DFT results

monoclinic La8PtAu2 [C2/m] was studied in BLYP (remark: doubtful: it includes the strain energy of another functional's geometry), where its formation energy equals -0.52 eV per atom.
rhombohedral Ba2PtAl [R3m] was studied in HSE06 (remark: doubtful), where its average band velocity magnitude at E_F equals 3.381 10⁵ m/s.
HfZrN2O [I4mm] was studied in PBEsol (remark: doubtful), where its effective mass of electrons equals 0.32 m_0.
tetragonal Sc2Bi2TeSe [P4mm] was studied in r2SCAN, where its DOS within ~0.4 eV of E_F equals 0.296 states/eV per atom and its ΔH_mix relative to ScBiTe (P4/nmm) and ScBiSe (P4/nmm) equals 21.88 meV atom⁻¹.
Cu(Si) in γ-Ni2SiO4 (1 out of 4) was studied in EV93, where its total magnetic moment per cell equals 13 Bohr magnetons and its largest on-site spin moment equals 1.509 Bohr magnetons.
Within r2SCAN+rVV10, tetragonal MgZrSn(100) surface [P4/nmm] (film thickness 10.2 Å) is found to have a work function of 3.92 eV.
Within PBEsol, a (11-20)-cut slab of Y4C2Te (roughly 7 angstroms thick, using the ordered phase's crystallographic axes) is found to have a DOS within ~0.2 eV of E_F of 0.326 states/eV per atom.
Within PBEsol, Ga substituting for Ge in Cr3Ge [Pm-3n] (12.5% Ga) is found to have a DOS within ~0.4 eV of E_F of 0.735 states/eV per atom.
Within r2SCAN, tetragonal SnPbTi2O6 [I4mm] is found to have a volume of 13.3 Å³ per atom.
Within r2SCAN, Hf2Zr2V3Fe3W2 [R3m] is found to have a formation energy of -0.07 eV per atom.
triclinic Mg4ZrTiO8 [P-1] was studied in r2SCAN, where its hole effective mass (harmonic mean over directions) equals 0.966 m_0 and its ΔH_mix relative to Mg2ZrO4 (C2/m) and Mg2TiO4 (C2/m) equals 8.853 meV atom⁻¹.
Ni(Pd) (site 4 of 4) in triclinic LaPd8In2 [P-1] (1 out of 24) was studied in PBEsol, where its a-axis length equals 4.124 Å, its lattice constant b equals 6.476 Å, its lattice parameter c equals 7.474 Å, its average bond length at the dopant site (12 nearest neighbors) equals 2.841 Å and its relative change in mean atomic volume equals -0.533 %.